Within DFT-PBEsol, a 2-atom In cluster on θ-TaN(0001) with a full layer of NH in the sites of the next N (unreacted with the surface) (remark: the same calculation in r2SCAN+rVV10 missed its lab check; an idealized termination) is found to have a relative energy of the upright or heaped isomer with respect to the flat-lying isomer of 0.79 eV.
Within ωB97X-D3(BJ), gaseous SiH3NHN(CH3)2 is found to have a permanent electric dipole moment (μ) of 1.85 D.
Ge on Si's site next to Mg on Si's site in 4H-SiC (space group P63mc) (on the hexagonal site of Si and the quasi-cubic site of Si, net spin 3 μB at charge +1 and 2 μB at charge 0) was studied in DD-r2SCAN (remark: the pair isn't bound at some charges; such values missed their lab check), where its vertical emission energy for recombination of a conduction band electron with the defect in charge state +1 equals 2.69 eV, its E_abs for electron photoemission to the conduction band from q = 0 (vertical) equals 3.34 eV, its vertical emission energy for radiative hole capture at charge state 0 equals 0.16 eV and its vertical absorption energy for exciting a valence band electron to the defect at charge +1 equals 0.81 eV.
Within harmonic transition-state theory on optB88-vdW//rev-vdW-DF2, the reaction Co(iPr-amd)2* → Co(CH3CH(CH3)NC(CH3)NC(CH3)CH3)(iPr-amd)* + H* on Co/Si-terminated CoSi(100) precovered with 14.1 Si per nm² (1.56 nm² cell, iPr-amd: N,N'-diisopropylacetamidinate) (remark: the same calculation in rev-vdW-DF2 missed its lab check on clean surfaces' barriers; the surface itself rearranges; DFT didn't follow the whole path; may be too fast, as any rise to the separated fragments isn't counted) is found to have a log10 of the forward rate coefficient in s⁻¹ at 200 °C of -1.0, a log10 of the forward rate coefficient in s⁻¹ at 300 °C of 1.1, a log10 of the forward rate coefficient in s⁻¹ at 400 °C of 2.6 and a log10 of the reactive sticking coefficient at 300 °C of 0.0.
Interstitial N in RuTi (space group Pm-3m) (most stable site, N next to 2 Ru and 4 Ti, N taken from N2 gas) was studied in DFT-r2SCAN (remark: not checked against measurements), where its solution energy without ZPE correction equals -0.21 eV and its E_sol (with ZPE) equals -0.19 eV.
An interstitial F atom (F_i) in bixbyite In2O3 (space group Ia-3, #206) (net spin 1 μB at charge 0 and 0 μB at charge -1) was studied in HSE06 + one-dimensional multiphonon theory (remark: one vibration describes it poorly; the host also self-traps holes; from an extrapolated curve; near or past the s-wave limit, so it only shows fast capture; such values missed their lab check badly, and real capture can be far faster), where its direct multiphonon-emission cross section for valence-band hole capture at 300 K, q = -1 equals 1.8e-13 cm², its direct multiphonon-emission cross section for valence-band hole capture at 150 K, q = -1 equals 3.2e-13 cm², its direct multiphonon-emission cross section for valence-band hole capture at 450 K, q = -1 equals 1.2e-13 cm², its hole capture coefficient C_p at 300 K by direct multiphonon capture, initial charge state -1 equals 9.4e-07 cm³/s and its E_a(σ_p) near 300 K, q = -1 before capture equals -0.02 eV.
an intermediate minimum on the potential energy surface for the gas-phase ligand exchange Ta(CH3)Cl4 + Al(CH3)3 → Ta(CH3)2Cl3 + Al(CH3)2Cl (singlet, with both the old and the new bonds) was studied in PW6B95-D3(BJ)//ωB97X-D3(BJ) (remark: not checked against measurements), where its relative enthalpy at 298 K (vs. separated reactants) equals -61.4 kJ mol⁻¹.
Within harmonic transition-state theory on rev-vdW-DF2, SiH3CH3(a) → SiH2CH3(a) + H(a) on Si-terminated NbSi2(10-12) predosed to a coverage of 16.9 Nb atoms/nm² (1.53 nm² cell) (remark: this method missed its lab check on clean surfaces' barriers; the surface itself rearranges; the layer rearranges into a lower form than its reference; an adsorbed state may be short-lived; the layer is metastable; no saddle, as the path falls straight to the products; may be too fast, as any rise to the separated fragments isn't counted) is found to have a log10(k_rev/s⁻¹) at 300 °C, per site at unit coverages of 4.4.